Calculated properties

the intermediate in the aqueous oxidation of the Si-Si bond of SiH(OSiH3)(SiH3)-SiH3 (a cluster model of silicon's native oxide) by peracetic acid, 3 further explicit waters, etchant at 1 mol/L, multistep oxidation; at this point: adduct
functional: B3LYP-D4/C-PCM
Si-Si distance (bond to the leaving group): 2.348 Å

(0001)-oriented α-Al2O3 with a hydroxylated surface, 15.3 bridge-bonded OH per nm², reaction O-H* + BCl3 → O-BCl2* + HCl (first ligand exchange), A = 1.37 nm² per surface cell
functional: rev-vdW-DF2//r2SCAN+rVV10
remark: not checked against measurements
adsorption energy before reaction (negative if bound): -1.40 eV

gas-phase dissociation GeCl(NMe2)⁻ → Ge(NMe2)⁻ + Cl
functional: ωB97M-V//ωB97X-D3(BJ)
remark: not checked against measurements; a ground state's spin is unsure
dissociation energy at 0 K: 4.49 eV

non-crystalline InGaZnO4 formed by cooling at 270 kelvin per picosecond, O atom (bonded to 2 In and 1 Ga; 3.41 Å from the defect) at interstitial H (charge -1; as a hydroxyl; nearest metals Ga at 2.4 Å, In at 2.5 Å, Zn at 2.5 Å, In at 2.8 Å and In at 2.8 Å)
functional: r²SCAN
remark: not checked against measurements; a learned potential made the glass; metals trap two of the electrons, and in HSE06 such forms are almost never as stable as charge +1; includes a lasting rearrangement of the glass; without the cell's charged background, about 0.2 eV higher per unit of positive charge; with the core hole its sign may differ
initial-state O 1s binding-energy shift (relative to its element's mean in the defect-free film): -0.32 eV
initial-state O 1s binding-energy shift (relative to the same atom without the defect): -0.78 eV

a free-standing (001) film of 6 cation layers cut from polar orthorhombic (Pca21) HfO2, polar axis c, with 2 × (O replaced by NH) on each face per 26 Å² cell, faces named by its polarization as cut
functional: r2SCAN+rVV10
remark: not checked against measurements; the film left that phase as it relaxed, and what it became depends on the search
mean bond length of N bound to 4 cations (at the polarization's negative face): 2.16 Å
mean Bader charge of N bound to 4 cations (at the polarization's negative face): -1.71 e
mean bond length of NH2 bound to 2 cations (at the polarization's negative face): 2.33 Å
mean Bader charge of NH2 bound to 2 cations (at the polarization's negative face): -0.65 e
mean bond length of O bound to 2 cations (at the polarization's negative face): 2.03 Å
mean Bader charge of O bound to 2 cations (at the polarization's negative face): -1.32 e

amorphous In-Ga-Zn oxide (In:Ga:Zn = 1:1:4), Zn atom (neighbours O at 1.89, 1.95 and 1.99 Å; nearest metal Zn at 2.89 Å; 1.95 Å from the defect) at an O vacancy (charge +1; the missing O was bonded to 1 In and 3 Zn; nearest metals Zn at 1.7 Å, Zn at 1.9 Å, In at 2.1 Å, Zn at 2.5 Å and Ga at 3.6 Å)
functional: LAK on r2SCAN geometries
remark: not checked against measurements; a learned potential made the glass; it may ionize in a larger cell; the isotropic part lacks core polarization; this form is never the stable one in HSE06
isotropic ⁶⁷Zn hyperfine coupling: 78.0 MHz
principal ⁶⁷Zn hyperfine value (smallest in size): 71.0 MHz
principal ⁶⁷Zn hyperfine value (middle in size): 74.0 MHz
principal ⁶⁷Zn hyperfine value (largest in size): 90.0 MHz

amorphous In-Ga-Zn oxide (In:Ga:Zn = 2:2:1), O atom (bonded to 3 In at 2.04 to 2.08 Å), defect-free, quenched sample 3
functional: HSE06 on r2SCAN geometries
remark: such values missed their lab check; a learned potential made the glass
quadrupole coupling C_Q of ¹⁷O: 5.14 MHz

trigonal intermetallic Ni2Al3 (P-3m1), Al(Ni)
functional: RPBE + dilute-defect thermodynamics
remark: not checked against measurements
effective formation energy at low temperature (stoichiometric crystal): 0.56 eV

Si(CH3)(OH)(a) → SiCH3(a) + OH(a) on the molybdenum (110) surface
functional: harmonic transition-state theory on rev-vdW-DF2
remark: this method missed its lab check on barriers
log10 of the forward rate constant in s⁻¹ (200 °C): 11.0
log10 of the forward rate constant in s⁻¹ (300 °C): 11.4
log10 of the forward rate constant in s⁻¹ (400 °C): 11.6
log10 of the backward rate constant in s⁻¹ (300 °C, per site at unit coverages): 4.6

intrinsic SF on (111) in random-alloy ZB Ga0.75Al0.25Sb, in the absence of segregation
functional: r²SCAN
expansion normal to the fault: 0.034 Å

monoclinic (P21/c) HfO2 with Al on 6.25% of the cation sites and compensating vacancies on 1.56% of the O sites, clamped to the polar phase's (111) plane at +3% biaxial strain, in its own lowest orientation, one quasi-random Hf30Al2O63 cell
functional: PBEsol
remark: not checked against measurements
computed band gap (counting any defect levels): 3.97 eV

CH3O on the Mo/Si-terminated (110) surface of tetragonal MoSi2
functional: rev-vdW-DF2
remark: this method missed its lab check
formation energy (against CH4(g), H2O(g) and H2(g)): 0.19 eV